Computed values

Within DD-PBE0 on HSE06 geometries, F on C's site next to vanadium (V, which isn't a vacancy) on Si's site in 4H-SiC (space group P63mc) (4H polytype, charge +3, spin 1/2, on the quasi-cubic site of C and the quasi-cubic site of Si, about C1 symmetry, nucleus: Si with 4 C at 1.85 to 1.94 Å and 1 V at 2.62 Å, 2.62 Å from the atom with the most spin) (remark: the isotropic part lacks core polarization) is found to have an isotropic HFCC of ²⁹Si of -34.2 MHz and an axial component b of the ²⁹Si hyperfine tensor (A∥ = a + 2b) of -1.13 MHz.